Computed values

hexagonal diamond elemental tin (space group P6_3/mmc, hexagonal), Sb_Sn, substituted fraction x = 1/36
functional: DFT-PBEsol
unit-cell parameter a: 4.620 Å
lattice parameter c: 7.582 Å
mean distance between the dopant and its 4 nearest neighbours: 2.886 Å
relative change in volume per atom: 0.421 %

ScAl7N8 (space group Cm, monoclinic), Hg_Al (site 3 of 5), dopant: Hg, 7.14%
functional: DFT-PBEsol
unit-cell parameter a: 10.16 Å
lattice constant b: 6.379 Å
lattice parameter c: 5.549 Å
mean distance between the dopant and its 4 nearest neighbours: 2.221 Å
relative change in volume per atom: 3.190 %